Computed values

crystal & symmetry & theory & remark & result \\
\hline
orthorhombic Ni3O4 & #55 & r2SCAN+U & - & largest site-resolved magnetic moment 1.62 μB; magnetisation μ_0M 0.00 T; lowest energy among non-FM spin configurations, referenced to FM -24 meV per magnetic atom \\
RhPd3Cu4 & Im-3m & r²SCAN & - & largest site-resolved magnetic moment 0.62 μB; magnetisation μ_0M 0.13 T; absolute value of the spin polarization at E_F 64 %; lowest energy among non-FM spin configurations, referenced to FM 33 meV per magnetic atom \\
monoclinic EuCdBr4 & #10 & r2SCAN+rVV10 & the magnetic order is undecided & largest site-resolved magnetic moment 6.88 μB; magnetisation μ_0M 0.43 T; absolute value of the spin polarization at E_F 83 %; lowest energy among non-FM spin configurations, referenced to FM 0.0 meV per magnetic atom \\
tetragonal Mn2Ni2AuSn2 & #115 & r²SCAN & - & largest site-resolved magnetic moment 4.00 μB; magnetisation μ_0M 0.85 T; absolute value of the spin polarization at E_F 23 %; lowest energy among non-FM spin configurations, referenced to FM 66 meV per magnetic atom \\